Simulation summary

fluorinated bixbyite In2O3(111), with 3.4 F per nm², top In atom (originally bonded to 3 O and 3 F) carrying 1 HCOO (the surface has 1 F fewer), 1.78 nm² cell by r²SCAN+rVV10 (remark: a state may be metastable) → Bader net atomic charge (NAC) of In 2.00 e, combined Bader charge of the ligands -0.69 e, outward atomic displacement of In -0.04 Å, length of the shortest bond between In and a surface atom 2.09 Å, number of surface bonds retained by the In atom 5
clean Si0.75Ge0.25(001)-2×1, band of the antisymmetric stretch of H bonded to two Si (one mode per cell) at the reacting site after the step Si2H6(g) → Si2H5* + H* (at the two atoms of one dimer (bare Si and bare Si)), computational cell 2.4 nm² in area by r²SCAN+rVV10 (remark: the product may have lower forms) → harmonic frequency 1777 cm⁻¹, harmonic frequency of the deuterated isotopologue (D replacing H) 1272 cm⁻¹
fcc Cu(111) / 1 atomic plane of hcp Ti(0001) / fcc Cu(111) junction, lowest layer named first, shared in-plane supercell holding 4:3:4 surface cells, peak strain 0.4%, angle between close-packed rows across the lower interface 30°, across the upper 30°, metal on the two sides in twinned orientations by RPBE (remark: the same calculation in r2SCAN missed its lab check; an idealized interface; a layer is distorted or partly rebuilt) → work of adhesion (between the lower Cu and the Ti) 2.77 J/m², adhesion energy of the Ti/upper Cu interface 2.91 J m-2
single Pd atom on suspended single-layer 1T-HfS2 with one V_S in the top face, saddle-point geometry for through-sheet diffusion by r²SCAN+rVV10 (remark: the spin state depends on the k-mesh) → m_Hirshfeld(Pd) 0.00 μB, total magnetization 0 μB
amorphous InGaZnO4 cooled from the melt at 270 K/ps, Ga atom (bonded to 4 O at 1.82 to 1.90 Å) (the higher in coupling of 2 such), undefected host, quenched structure no. 6 by LAK on r²SCAN geometries (remark: such values missed their lab check; a learned potential made the glass) → ⁷¹Ga quadrupolar coupling constant C_Q 20.7 MHz
reaction SiHOC(CH3)(CHC(CH3)(O))* → SiOC(CH3)(CHC(CH3)(O))* + H* on Ni/Si-terminated NiSi(010) (axes b < a < c) by r²SCAN+rVV10//rev-vdW-DF2 (remark: not checked against measurements) → ΔEr (each adsorbed species calculated separately) -0.28 eV
Ti_Hf near the a-HfO2/a-SiO2 interface, within a-HfO2, 0.4 Å beyond interface 2, first shell of 7 O by HISS (remark: one site in one model; not converged with the cell's size; the same calculation in HSE06 missed its lab check) → 0/-1 CTL referenced to the VBM of amorphous HfO2 3.38 eV
diamond cubic silicon, F_Si, charge-neutral, 1 unpaired spin, F relaxed off-center to an interstitial-like position next to a vacancy by DFT-r2SCAN (remark: rough, as its spin state depends on the k-points; rough, as an atom is too loosely held to be harmonic) → on-site force constant of F along the softest direction 1.2 eV/Å², intermediate principal value of the onsite force-constant tensor Φii of the fluorine atom 1.7 eV/Å², F self-force constant along the stiffest principal axis 24.8 eV/Å²
(110) surface of molybdenum with a 2×1 superstructure of oxygen in threefold hollows at half-monolayer coverage, Cl atom (bonded to Al, and to 2 Mo of the surface) of intact adsorbed AlMe2Cl, 0.89 nm⁻² coverage by r²SCAN on r²SCAN+rVV10 geometries (remark: at best metastable, as a reacted form is lower) → initial-state Bader charge of Cl (no core hole) -0.69 e, net Bader charge of the core-ionized chlorine atom, core-hole charge included -0.09 e, core-hole-induced increase in the adsorbate's Bader electron count (overestimates CT) 0.40
aqueous oxidation of the Si-H bond of Si(OSiH3)3-H (a cluster model of silicon's native oxide) by H2O2 with F⁻, extra explicit H2O: 3, etchant: 1 M and preassociated, oxidation: multistep by LC-ωPBE-D3(BJ)/SMD//B3LYP-D4 (remark: this method missed its lab check; the change with temperature is unreliable) → lg(k/s⁻¹) per bond from Eyring theory at 80 °C and c(preassociated etchant) = 1 mol/L -8.3
m-hafnium oxide, Si_Hf-N_i associate, q = +1 by DFT-r2SCAN → QTAIM charge of a single O atom 3.9 Å away from the defect centre -1.34 e, QTAIM charge of a single O atom 4.0 Å away from the defect centre -1.30 e, QTAIM charge of a single O atom 4.3 Å away from the defect centre -1.34 e
BPSG with an atomic ratio B:P:Si = 3:2:14 (modeled as Si28B6P4O75), reaction P-O + H2O → P-OH + H-O of one molecule with one P-O bond, at one 1.58 Å bond picked for a low transition state, with the attacked P bonded to 4 O, and the leaving O to 1 P and 1 Si at an angle of 131° to the bond, at the transition state by r²SCAN+rVV10 (remark: the glass is a bond-switching model; other bonds change too; the highest of 3 saddles; the H passes by way of another atom; a higher saddle may lie on the way) → P(attacked)–O(leaving) distance 2.23 Å, separation between the P under attack and the incoming molecule's O 1.58 Å, r(O_mol···H_transferred) 3.24 Å, leaving O–transferred H separation 1.70 Å
decomposition of adsorbed CH2CO to adsorbed CH2 and adsorbed CO on the Ir(211) surface by rev-vdW-DF2 (remark: the saddle is mainly another motion than the bond's breaking) → length of the breaking C-C bond at the TS 1.54 Å, rigid-slab imaginary frequency at the first-order saddle point, given as a positive number 58 cm⁻¹, total net Bader charge of the adsorbed species in the TS geometry -0.21 e, zero-point energy contribution to the forward activation barrier -0.02 eV
amorphous 1:3:2 indium-gallium-zinc oxide, O atom (neighbours Ga at 1.86 Å (which has 5 O), Zn at 2.00 Å (5 O), In at 2.20 Å (6 O), Zn at 2.40 Å (4 O); 2.91 Å from the defect) at interstitial H (charge -1; as H on metal; nearest metals Zn at 1.6 Å, Ga at 2.2 Å, Zn at 2.7 Å, Ga at 2.9 Å and In at 3.0 Å) by HSE06 ΔSCF on r²SCAN geometries (remark: not checked against measurements; a learned potential made the glass; usually not the lowest form at this charge; without the cell's charged background, about 0.2 eV higher per unit of positive charge) → O 1s XPS binding energy shift vs. the mean over O atoms in the defect-free film -0.11 eV
gas-phase dissociation Mg(OH)(OiPr)⁻ → Mg(OiPr)⁻ + OH by ωB97M-V//ωB97X-D3(BJ) (remark: not checked against measurements) → dissociation energy at 0 K 3.63 eV
α-cristobalite SiO2(101) (4.9 single silanols per nm²) with adsorbed GeH2, associative (non-dissociative) adsorption at 0.61 nm⁻² by r²SCAN+rVV10 (remark: at best metastable, as a reacted form is lower in r2SCAN+rVV10) → length of the shortest adsorbate-to-surface Ge-O bond 2.15 Å, largest-magnitude change in Ge-H bond length on adsorption (signed) -0.020 Å
wurtzite gallium nitride, O_i, μ_tot(q = +1) = 1 μB, μ_tot(q = 0) = 0 μB by DFT-HSE06 (remark: the same atoms are lower as another defect; other motions may carry the capture; such barriers missed their lab check, and real ones can be far lower) → Eb (Marcus), electron capture, q = +1 0.20 eV
layered hexagonal (held flat) AlN with Ca on 16.7% of the cation sites and Ta on 8.33% of the cation sites, stress-free, one quasi-random Al36Ca8Ta4N48 cell by DFT-PBEsol (remark: not checked against measurements) → cell parameter a 3.447 Å, c lattice parameter 4.295 Å
bare Pt(111) slab, MoO2Cl2 adsorbed on a full inhibitor layer of acetylacetone (enol) (bound by Hacac → C5H7O2* + ½ H2; 2.4 per nm²), cell footprint 1.67 nm², gas pressure set to 10 Pa by transition-state theory on optB88-vdW//r²SCAN+rVV10 (remark: not checked against measurements; with estimated vibrations) → base-10 logarithm of the equilibrium fractional coverage of the intact adsorbate at 400 °C, without reactions -7.9
t-phase ZrO2 (space group P42/nmc) with 6.25 cation% La and 3.12 cation% Mo, 0 GPa, Zr29La2MoO64 quasirandom supercell, single configuration by r²SCAN+rVV10 (remark: not checked against measurements) → B_VRH 175 GPa, G_VRH 57 GPa
monoclinic (P21/c) ZrO2 with Ba on 6.25% of the cation sites and compensating vacancies on 3.12% of the O sites, clamped to the polar phase's (001) plane at +2% biaxial strain, in its own lowest orientation, one quasi-random Zr30Ba2O62 cell by DFT-PBEsol (remark: not checked against measurements) → mean static dielectric constant at fixed strain 21.0, εr,⊥ (static, clamped), long axis and twofold axis in the film's plane 23.2, mean optical dielectric constant 5.22, minimum principal value of the static relative permittivity tensor at fixed strain 17.9, intermediate principal component of the static permittivity tensor (clamped) 21.6, largest principal static dielectric constant at fixed strain 23.3
HfO2/nitrided SiO2 on Si(001), Si atom (bonded to 4 Si at 2.35 to 2.36 Å; 7.1 Å into the Si from the Si/SiO2 interface at the channel's lower face) in a stack by DFT-HSE06 (remark: one small model of the interface) → IAO partial charge on Si in the ground state 0.00 e
gas-phase reaction MoO2Br2 + SiH3OSiOSiH3 → MoO2(SiBr(OSiH3)2)Br, second reactant: a molecular model of a twofold Si, which is a silylene; surface modeled: silica by transition-state theory with Eckart tunneling on ωB97M-V//ωB97X-D3(BJ) (remark: not checked against measurements; in ωB97M-V at 300 °C it's limited by collisions, so only an upper bound; overstated, as the saddle lies below the reactants) → log10 of the bimolecular rate constant in cm³/(molecule·s) at 100 °C (high-pressure limit) -9.6, log10 of the bimolecular rate constant in cm³/(molecule·s) at 200 °C (high-pressure limit) -9.6, log10 of the bimolecular rate constant in cm³/(molecule·s) at 300 °C (high-pressure limit) -9.5, log10 of the bimolecular rate constant in cm³/(molecule·s) at 400 °C (high-pressure limit) -9.5
amorphous Ga-Zn oxide (Ga:Zn = 1:5), Zn atom (bonded to 3 O; to 4 O without the defect; 2.48 Å from the defect) at an O vacancy (charge +2; the missing O was bonded to 4 Zn; nearest metals Zn at 2.4 Å, Zn at 2.5 Å, Zn at 2.5 Å, Zn at 2.7 Å and Zn at 3.6 Å) by DFT-r2SCAN (remark: such values missed their lab check; a learned potential made the glass) → ⁶⁷Zn quadrupole coupling C_Q (eQV_zz/h) 55.9 MHz, EFG asymmetry parameter η 0.28